Simulation summary

formula; functional; remark; work function before O2 arrives [eV]
O2 on a Ru(0001)-supported Os monolayer precovered with 3/4 ML of oxygen; BEEF-vdW (Quantum ESPRESSO); may be unconverged; 6.39